Calculated properties

Within TM, PtAg5 [P-6m2] is found to have an atomic volume of 16 Å3/atom.

rhombohedral ordered Ga0.25Al0.75Sb0.25As0.75 [#160] was studied in GFN1-xTB (tight binding), where its atomic volume equals 23 Å3/atom.